First-principles data

Calculations on CuSb2 (space group Pa-3) (wavelength: 633, thickness: 10) with PBEsol yield a ⟨σ_abs⟩/V over the 700–1350 nm band for a small sphere in H₂O of 2.1 μm² per μm³ and a mean interband contribution to Im ε between 800 and 2500 nm of 64.6.

Calculations on YAgSn (space group P63mc) with r2SCAN yield a ⟨σ_abs⟩/V over the 700–1350 nm band for a small sphere in H₂O of 2.6 μm² per μm³ and a ⟨σ_abs⟩/V over the 400–700 nm band for a small sphere in H₂O of 13.1 μm² per μm³.

With PBEsol, we obtain for Sc2AlSi2 (space group Immm) (wavelength: 633, thickness: 10) a ⟨σ_abs⟩/V over the 700–1350 nm band for a small sphere in H₂O of 4.6 μm² per μm³ and a mean interband contribution to Im ε between 800 and 2500 nm of 23.6.

Calculations on BaPd2Si2 (space group I4/mmm) with r2SCAN yield a ⟨σ_abs⟩/V over the 700–1350 nm band for a small sphere in H₂O of 6.7 μm² per μm³ and a ⟨σ_abs⟩/V over the 400–700 nm band for a small sphere in H₂O of 34.3 μm² per μm³.